With harmonic transition-state theory on r²SCAN+rVV10//rev-vdW-DF2, we obtain for the reaction cyclo[CH(O)CHCHCHCHCH]* → C6H6* + O* on Rh(111) (remark: the same calculation in rev-vdW-DF2 missed its lab check on barriers; the slab's lower magnetic state isn't used) a log₁₀ of the forward rate constant k_f (s⁻¹) at 200 °C of 5.7, a log₁₀ of the forward rate constant k_f (s⁻¹) at 300 °C of 7.0, a log₁₀ of the forward rate constant k_f (s⁻¹) at 400 °C of 7.9 and a log₁₀(k_−1/s⁻¹), reverse step, per site with θ = 1 for each reacting adsorbate, T = 300 °C of -2.8.
Calculations on boron in an interstitial position (B_i) in β-trisilicon tetranitride (net charge +1 e) with DFT-HSE06 (remark: its small supercell probably lowers the symmetry) yield a shortest B–N interatomic distance of 1.45 Å, a radial force constant of the shortest B–N pair of 20.2 eV/Å², a 2nd to 3rd shortest B–N interatomic distance of 1.54 Å, a radial force constant k_r between B and each of the 2nd to 3rd closest neighbouring N atoms of 9.2 eV/Å², a shortest B–Si interatomic distance of 2.31 Å and a radial force constant of the shortest B–Si pair of 6.5 eV/Å².
With CCSD(T)//ωB97X-D3(BJ), we obtain for the gas-phase ion-pair formation e⁻ + HfCpH2 → HfH2⁺ + Cp⁻ + e⁻ (remark: not checked against measurements) a thermochemical threshold at 0 K of 10.06 eV.
With DFT-HSE06, we obtain for Ce on Zr's site in HfZrO4 (P21) (an ordered alloy) (remark: not checked against measurements) a zero-phonon transition energy for hole capture by the q = -1 defect of 3.47 eV, a Franck–Condon relaxation energy on hole trapping by the -1 charge state of 1.00 eV, a mean energy of the phonons coupled to hole capture by a centre of charge -1 of 74 meV, a Huang–Rhys factor (lower bound) for hole capture in the -1 charge state of 13.5, a classical energy barrier for hole capture by multiphonon emission at charge -1 of 1.52 eV and an emission peak energy for radiative hole capture in charge state -1 of 2.47 eV.
With transition-state theory on optB88-vdW//r²SCAN+rVV10, we obtain for pyridine adsorbed on AlN(0001) with 0.75 ML NH2 + 0.25 ML NH3 on the surface Al atoms (surface cell area 1.00 nm², p = 10 Pa) (remark: not checked against measurements; the polar slab has an unscreened field) a log10 θ_mol,eq (fractional, non-reactive) at 250 °C of -6.7.
With scalar-relativistic r²SCAN, we obtain for an isolated pair of neutral Li and In atoms (lowest electronic state found, classical scattering by the repulsive part of the potential, by centre-of-mass energy) (remark: not checked against measurements) a momentum transfer cross-section σ_mt at a collision energy of 100 eV of 2.16 Å², a momentum transfer cross-section σ_mt at a collision energy of 300 eV of 1.12 Å², a momentum transfer cross-section σ_mt at a collision energy of 1000 eV of 0.472 Å² and a momentum transfer cross-section σ_mt at a collision energy of 3000 eV of 0.189 Å².
Calculations on an iron dopant on a silicon site (Fe_Si) in α-quartz silicon(IV) oxide (charge +1, spin 3/2, about C2 symmetry, nucleus: Si with 4 O at 1.59 to 1.66 Å, 3.21 Å from the atom with the most spin, mean of 2 alike) with DFT-HSE06 (remark: the isotropic part lacks core polarization) yield a smallest-magnitude principal value of the ²⁹Si hyperfine tensor of -8.43 MHz, a ²⁹Si hyperfine parameter A_2 (principal values ordered by magnitude) of -8.49 MHz and a silicon-29 hyperfine interaction along the principal axis of strongest coupling of -12.4 MHz.
Calculations on the gas-phase dissociation Mo(CO)4(SMe2)⁺ → Mo(CO)3(SMe2)⁺ + CO with ωB97M-V//ωB97X-D3(BJ) (remark: not checked against measurements; far from the other functionals) yield a ΔE_diss(0 K) of 1.42 eV.